Calculated properties

Task: estimate the r2SCAN with HSE06 band edges result for a cadmium-site vacancy in Cd₂(SO₄)(OH)₂ (space group No. 15).
Answer: N_unpaired (q = +1) 1, N_unpaired (q = 0) 0.00, N_unpaired (q = -1) 1 and N_unpaired (q = -2) 0.00

Q: What does r2SCAN meta-GGA give for the (101̄1) surface plane of MnPd₅ (space group No. 189) (terminated by a half-occupied layer of Mn, with Pd beneath)?
A: The surface relaxation Δz of the outer Mn atoms (relative to the slab center, outward positive) is -0.25 Å.